Computed values

| formula | space group | system | theory | result | lab value |
|---|---|---|---|---|---|
| tetragonal intermetallic NiOsAl2 | I4/mmm | - | DFT-r2SCAN | computed bandgap energy 0.00 eV | - |
| tetragonal barium niobium oxide BaNb4O6 | P4/mmm | - | DFT-r2SCAN | magnetic moment per atom 0.00 μ_B/atom | - |
| Al2AsTe | P63/mmc | - | DFT-HSE06 | computed E_g (direct) 2.39 eV | - |
| monoclinic AgBS3 | Cc | - | DFT-r2SCAN | magnetic moment per atom 0.00 μ_B/atom | - |
| tetragonal zirconium nickel phosphide ZrNi4P2 | P4_2/mnm | - | PBEsol+DMFT at 600 K with a fixed double counting, paramagnetic | DMFT spectral gap in the paramagnetic state 0.0 eV; mass enhancement m*/m from DFT+DMFT 1.3; linear specific-heat coefficient γ (DMFT, per f.u.) 19.5 mJ/(mol K²); largest equal-time local moment ⟨m_z²⟩^(1/2) from dynamical mean-field theory (DMFT) 1.00 μ_B; largest screened local moment along one axis from paramagnetic DMFT 0.1 μ_B | - |
| rhombohedral Ba2BiO3I | R3 | - | r²SCANh | computed E_g (direct) 4.69 eV; crystal density 5.00 g/cm3; signed distance to the hull of all other phases (positive above) 172 meV per atom | - |
| monoclinic lanthanum vanadium molybdenum oxide La2VMoO6 | P2_1/c | - | r²SCAN+U+rVV10 | crystal density 6.80 g/cm3; signed distance to the hull of all other phases (positive above) 9 meV per atom | - |
| Na2BeSi | Cmcm | - | DFT-r2SCAN | average volume per atom 20.7 A^3/atom | - |
| rhombohedral yttrium aluminum oxide YAlO3 | R-3c | - | DFT-r2SCAN | computed E_g (direct) 5.71 eV | - |
| tetragonal TiOF | P4/mmm | - | a learned potential, which relaxed it where DFT didn't | volume after relaxation with a machine-learning potential only 10.67 A^3/atom; MLIP formation energy of the MLIP-relaxed structure -3.290 eV per atom; ML-potential energy above competing phases at the potential's own optimised structure 43 meV per atom | - |
| cubic intermetallic Pa3Pt3Bi4 | I-43d | - | DFT-r2SCAN | average volume per atom 24.9 A^3/atom | - |
| orthorhombic Zn3PI3 | C222_1 | - | DFT-PBE | crystal density 4.62 g/cm3; signed distance to the hull of all other phases (positive above) -4 meV per atom; cohesive energy per atom 2.01 eV per atom | Zn3PI3 (disordered defect zincblende, F-43m): density 4.87 g/cm³ |
| tetragonal intermetallic HfZr2Al | P4/mmm | - | DFT-r2SCAN | formation energy from the elements -0.28 eV per atom | - |
| trigonal potassium gold telluride KAu3Te2 | P-3m1 | - | DFT-HSE06 | computed bandgap energy 1.51 eV | - |
| ZrMnSi | Pnma | - | DFT-r2SCAN | crystal density 5.94 g/cm3; signed distance to the hull of all other phases (positive above) -78 meV per atom; cohesive energy per atom 5.30 eV per atom; D(E_F) 0.24 per eV per atom | - |
| hexagonal intermetallic YAuIn | P-62m | non-spin-polarized | DFT-r2SCAN | elastic shear modulus 45 GPa; elastic modulus 116 GPa | - |